first transition state in the aqueous cleavage of the Si-H bond of Si(OH)-H on an edge of a ten-atom cage cut from silicon and capped with H, as on a (100) face (a cluster model of silicon) by F⁻ with NH4⁺, 3 further explicit waters, etchant at 1 mol/L, its parts already together, associative path; at this point: Si-F forms
functional: ωB97M-V/SMD//B3LYP-D4
remark: the vibrations don't confirm a saddle
Wiberg bond index of the Si–H bond to the leaving group: 0.93
IAO-derived charge of the silicon center: 0.72 e
charge of the departing H atom in the intrinsic atomic orbital basis: -0.13 e
Si-F WBO (bond being formed): 0.13

aqueous SiH(NH2)2-H, before any attack on the bond shown by the dash
functional: ωB97M-V/SMD//B3LYP-D4
Wiberg bond index of the Si–H bond to the leaving group: 0.90
IAO-derived charge of the silicon center: 1.24 e
charge of the departing H atom in the intrinsic atomic orbital basis: -0.20 e
HOMO energy: -9.402 eV
E(LUMO) (may correspond to a diffuse state): 1.186 eV

first transition state in the aqueous oxidation of the Si-H bond of Si(OSiH3)(SiH3)2-H (a cluster model of silicon's native oxide) by H2O2 with F⁻, 3 further explicit waters, etchant at 1 mol/L, its parts already together, multistep oxidation; at this point: Si-O forms and 2 H transfers
functional: ωB97M-V/SMD//B3LYP-D4
Wiberg bond index of the Si–H bond to the leaving group: 0.90
IAO-derived charge of the silicon center: 0.69 e
charge of the departing H atom in the intrinsic atomic orbital basis: -0.15 e
Si-O WBO (bond being formed): 0.26

intermediate in the aqueous oxidation of the Si-H bond of Si(OH)-H on an edge of a ten-atom cage cut from silicon and capped with H, as on a (100) face (a cluster model of silicon) by peracetic acid with HF, 3 further explicit waters, etchant at 1 mol/L, its parts already together, multistep oxidation; at this point: adduct
functional: ωB97M-V/SMD//B3LYP-D4
Wiberg bond index of the Si–H bond to the leaving group: 0.92
IAO-derived charge of the silicon center: 0.66 e
charge of the departing H atom in the intrinsic atomic orbital basis: -0.14 e

intermediate in the aqueous oxidation of the Si-H bond of SiH-H on an edge of a ten-atom cage cut from silicon and capped with H, as on a (100) face (a cluster model of silicon) by H2O2 with NH3, 3 further explicit waters, etchant at 1 mol/L, its parts already together, multistep oxidation; at this point: adduct
functional: ωB97M-V/SMD//B3LYP-D4
Wiberg bond index of the Si–H bond to the leaving group: 0.90
IAO-derived charge of the silicon center: 0.53 e
charge of the departing H atom in the intrinsic atomic orbital basis: -0.16 e
Si-O Wiberg bond order (new bond): 0.36

first intermediate in the aqueous oxidation of the Si-H bond of SiH(NH2)2-H (a cluster model of hydrogen-rich nitride or polysilazane) by HO2⁻, 3 further explicit waters, etchant at 1 mol/L, multistep oxidation; at this point: adduct
functional: ωB97M-V/SMD//B3LYP-D4
Wiberg bond index of the Si–H bond to the leaving group: 0.82
IAO-derived charge of the silicon center: 1.28 e
charge of the departing H atom in the intrinsic atomic orbital basis: -0.25 e
Si-O Wiberg bond order (new bond): 0.48